[GGA-PBEsol] InCl3 (indium trichloride), 2D form: a = 6.440 Å, mean nearest-neighbor separation = 2.529 Å, distance between the outermost atomic planes = 2.895 Å
[GGA-PBEsol] RuCo2Cu (No. 44): maximum first-shell Co–neighbour separation r_max = 2.548 Å
[PET-MAD-S 1.6+D3(BJ) (machine-learned potential)] InB2N3 (No. 156), uniaxially strained by -1.2% along [0001]: mean atomic volume = 8.7 Å3/atom
[GGA-PBE] Ca2PbCl6 (P-3m1): hole effective mass (harmonic mean over directions) = 1.329 m_0, Hill-averaged shear modulus GH = 11.23 GPa, VRH Young's modulus = 30.65 GPa, elastic stiffness c11 = 51.49 GPa, elastic stiffness c12 = 27.25 GPa
[r²SCAN+D3(BJ)] CuBiSeCl2 (No. 63), +2.4% equibiaxial strain in (001): a = 4.199 Å, b-axis length = 13.01 Å, unit-cell parameter c = 8.558 Å, density ρ = 6.000 g/cm3, mean nearest-neighbor separation = 2.591 Å, shortest center-to-vertex distance in the Cl coordination polyhedron = 2.775 Å
[GGA-PBE] fcc aluminium, (110) plane strained biaxially by -3.6%, remaining dimensions unchanged: mean nearest-neighbor separation = 2.752 Å, shortest center-to-vertex distance in the Al coordination polyhedron = 2.752 Å, maximum first-shell Al–neighbour separation r_max = 2.855 Å
[r²SCAN] Ag3Cu3Sn2 (No. 6), [001] axis strained by +2%, remaining dimensions unchanged: DOS near EF (about ±0.2 eV) = 0.251 states/eV per atom, E_strained − E_unstrained = 1.975 meV per atom, applied uniaxial stress (σ > 0 for tension) = 2.134 GPa
[PBE+D3(BJ)] ordered GaSe0.75S0.25 (No. 6): density ρ = 4.811 g/cm3, mean nearest-neighbor separation = 2.423 Å, a = 6.452 Å, b-axis length = 3.728 Å, unit-cell parameter c = 8.148 Å, β (conventional cell) = 105.2 °
[SCAN] ordered Ta0.5Nb1.5VN3 (No. 156), +1.5% equibiaxial strain in (0001): DOS near EF (about ±0.4 eV) = 0.163 states/eV per atom
[GGA-PBEsol] Ga4P3N (P-43m) (remark: doubtful): DOS near EF (about ±0.2 eV) = 0.028 states/eV per atom
[MACE-MPA-0 (machine-learned potential)] ThSbTe (No. 129), +1.5% equibiaxial strain in (001): E_strained − E_unstrained = 5.940 meV per atom, ⟨σ∥⟩ (tension positive) = 2.080 GPa
[DFT-LDA] marcasite FeS2 (Pnnm), +1% biaxial strain in the (001) plane: E_strained − E_unstrained = 2.976 meV per atom, ⟨σ∥⟩ (tension positive) = 3.837 GPa